Within PET-OMat-S (machine-learned potential), TiIrO3 [R3c] is found to have a lowest zone-center optical phonon frequency (negative if imaginary) of 115.1 cm⁻¹. KLaIn2Cl6 [R3] was studied in MACE-MPA-0 (machine-learned potential), where its lowest zone-center optical phonon frequency (negative if imaginary) equals 24.67 cm⁻¹. Within PET-OMAD-S (machine-learned potential), Mg7Se5Te2 [R3m] is found to have a lowest zone-center optical phonon frequency (negative if imaginary) of 20.08 cm⁻¹. Within DFT (PBEsol), Sr2AuAl [Amm2] is found to have a lowest zone-center optical phonon frequency (negative if imaginary) of 58.09 cm⁻¹.